With an independent-particle absorption spectrum (r2SCAN, shifted to HSE06's gap), we obtain for NbSCl [R3m] (gap: HSE06, wavelength: 589, thickness: 500) a computed absorption onset relative to the band gap of 0.02 eV, a real refractive index (589 nm) of 1.87 and a Δn(589 nm) of 0.907.

Calculations on ScZrSi2 [P21/m] with the RPA on formation and cohesion (on PBEsol's orbitals) (remark: from hcp Zr) yield a RPA formation energy of -0.87 eV atom⁻¹.

Calculations on GeAs [R3m] with r2SCAN+D4 yield a calculated density of 5.02 g/cc, an E_compound − E_competing phases of 164 meV/atom and a DOS at the Fermi level of 0.16 per eV per atom. As measured, GeAs (tetragonal high-pressure phase (distorted NaCl), quenched, I4mm) has a density of 6.1 g/cm³ (X-ray density).

Calculations on Zr2N2Se [P-3m1] with r²SCAN yield a magnetic moment of 0.0 Bohr magnetons per atom.

Calculations on NaCaCu2P2 [P63/mmc] with r²SCAN yield a magnetic moment of 0.0 Bohr magnetons per atom.

With HSE06, we obtain for BiGaO3 [R3c] a computed minimum vertical gap between the valence and conduction bands of 4.43 eV.

Calculations on MnW2I8 [C2/m] with r2SCAN+U+rVV10 (remark: the magnetic order is undecided) yield a magnetic moment of 0.0 Bohr magnetons per atom.

Calculations on MnNp2O6 [Immm] with r2SCAN+U yield a magnetic moment of 0.0 Bohr magnetons per atom.

Calculations on La4CuFe3O12 [P-1] with PBE+U yield a magnetic moment of 0.1 Bohr magnetons per atom.

With rev-vdW-DF2, we obtain for lithium fluorosulfonate [C2/m] an energy cost of exfoliation per unit area (ΔE_exf) of 11.1 meV/Å^2, an IP of the freestanding monolayer of 8.32 eV, a total magnetic moment per area of an isolated single layer of 0 μB per nm², a computed ΔE (lowest direct gap − fundamental gap, free-standing 1L) of 0.00 eV and a computed bandgap difference ΔEg (isolated layer minus bulk crystal) of 0.18 eV.

With r²SCAN, we obtain for BaSr2Ca4Hg [P4/mmm] a calculated density of 3.16 g/cc, an E_compound − E_competing phases of 36 meV/atom, a cohesive energy of 1.94 eV atom⁻¹ and a DOS at the Fermi level of 1.08 per eV per atom.

With PBEsol, we obtain for CaBiF6 [P42/m] a formation energy from the elements of -2.7 eV atom⁻¹.

Calculations on Ba2ZrReO6 [P4/mmm] with r²SCAN yield a calculated density of 7.67 g/cc and a cohesive energy of 6.38 eV atom⁻¹.

Calculations on RbBi2F7 [P-1] with PBE yield a formation energy from the elements of -2.5 eV atom⁻¹.

With r²SCAN, we obtain for ReMnGe3 [P-4c2] a largest atomic magnetic moment of 2.70 μ_B, a μ_0M_s of 0.30 T, an abs(P(EF)) of 100 % and a min(E_non-FM) − EFM of 141 meV per magnetic atom.

With PBE, we obtain for LiCrAs [P4/nmm] a formation energy from the elements of -0.4 eV atom⁻¹.

With r2SCAN+U, we obtain for NaV(SO4)2 [C2/m] a modulus of elasticity in shear of 31 GPa and a Young's modulus (Y) of 75 GPa.

Calculations on BaPt2O4 [I41/a] with r²SCAN yield a calculated density of 9.50 g/cc, a cohesive energy of 4.92 eV atom⁻¹ and a DOS at the Fermi level of 0.484 per eV per atom.

Calculations on NaVCl3 [Cmcm] with r2SCAN+U+rVV10 yield a largest atomic magnetic moment of 2.42 μ_B, a μ_0M_s of 0.00 T and a min(E_non-FM) − EFM of -79 meV per magnetic atom.

Calculations on Li6PdBr8 [Immm] with r²SCAN yield a calculated density of 3.88 g/cc, an E_compound − E_competing phases of 49 meV/atom and a cohesive energy of 3.05 eV atom⁻¹.

With PBE, we obtain for YbPt3 [Pm-3m] a calculated density of 18.21 g/cc, an E_compound − E_competing phases of 63 meV/atom, a cohesive energy of 5.32 eV atom⁻¹ and a DOS at the Fermi level of 2.80 per eV per atom.

Calculations on Tm4Pt7Al6 [Im-3m] with PBE yield an atomic volume of 18 Å^3/atom.

Calculations on La2MgSb4 [P-4m2] (compare: elements) with PBE yield a DFT-PBE energy gap Eg of 0.00 eV.

With r²SCAN, we obtain for CuCo2InTe4 [I-42m] a calculated density of 5.95 g/cc, an E_compound − E_competing phases of 56 meV/atom and a cohesive energy of 3.29 eV atom⁻¹.